The reaction O-[C2H6ClSi]* + HfCl4 → O-HfCl3* + [C2H6ClSi]Cl at a full inhibitor layer of dichlorodimethylsilane (bound by SiMe2Cl2 + H* → SiC2H6Cl* + HCl; 3.3 per nm²) on amorphous HfO2 surface with an OH density of 6.7 nm⁻² (in-plane cell area 1.19 nm², pressure of the gas 10 Pa) was studied in transition-state theory on rev-vdW-DF2//r²SCAN+rVV10 (remark: not checked against measurements; from a constrained structure, not a true saddle; one patch of a glass that a learned potential made; with estimated vibrations), where its log10 of the rate constant from the adsorbed state in s⁻¹ at 250 °C equals -9.4.